Calculated properties

Crystal  Symmetry  Functional  Result
Nb4MoSi3  I4/mcm  DFT-r2SCAN  Vzz at the Nb nucleus -0.99 ×10²¹ V/m²; ηQ(Nb) 0.47; Nb quadrupolar coupling constant CQ (absolute value) 7.63 MHz; highest pure quadrupole resonance frequency of niobium 1.25 MHz; Vzz at the Mo nucleus -4.61 ×10²¹ V/m²; ηQ(Mo) 0.00
C6H12PN3S  R3m, No. 160  r2SCAN+rVV10  Vzz at the S nucleus 18.7 ×10²¹ V/m²; ηQ(S) 0.00; S quadrupolar coupling constant CQ (absolute value) 31.4 MHz; highest pure quadrupole resonance frequency of sulfur 15.7 MHz